r2SCAN meta-GGA run on CN2Ti8 (space group C2/m, #12) finished: compression modulus = 167 GPa
r2SCAN+rVV10 run on Li2ZnSnS4 (space group Pc) finished: lattice thermal conductivity along the most conductive direction at room temperature (BTE, r2SCAN) = 8.58 W/m-K
r2SCAN, from the Fermi surface run on Si3Y4Zn (space group Pmm2, #25) finished: direction-averaged plasma frequency = 2.62 eV
r2SCAN meta-GGA run on GeS4Sr2 (space group P2_1, #4) finished: magnetic moment = 0.00 Bohr magnetons per atom
r2SCAN+rVV10 run on KO4PSr (space group Pnma, #62) finished: modulus of rigidity = 38 GPa, modulus of elasticity in tension = 97 GPa
r2SCAN+U run on Co3Mg2O8 (space group P-1, #2) finished: largest atom-resolved magnetic moment = 0.90 μB, magnetization = 0.00 T, FM stabilisation energy against the most favourable competing order = -4 meV per magnetic atom
ensemble Monte Carlo (on r2SCAN's valleys corrected by HSE06) run on ordered AlAs0.25P0.75 (space group P-43m, #215) finished: peak drift velocity vp of electrons = 1.557 10⁷ cm/s, mean electron velocity over the first 50 nm of travel (E = 100 kV/cm) = 1.67 10⁷ cm/s, electron drift velocity vd at E = 100 kV/cm = 1.56 10⁷ cm/s
r2SCAN meta-GGA run on Zr3Os (space group I-42m), (210) surface finished: surface energy = 1.81 J m-2